Calculated properties

compound	symmetry	system	theory	remark	substitution energy [eV]
B3Si	Imma	Br substituting for B (site 4 of 4), 1 in 48	PET-OMat-S (machine-learned potential)	-	6.47
Ag4SiO4	P42/n	Sb substituting for Si, 1 in 4	r2SCAN	-	5.82
Nb3Te4	P63/m, No. 176	point defect S(Te) (6-fold site), site fraction 1/16	HSE06	-	-0.82
Ga2In2BAs5	I-4m2, No. 119	point defect Bi(As) (next to 4 Ga), site fraction 1/25	OFR2	doubtful: it includes the strain energy of another functional's geometry	1.20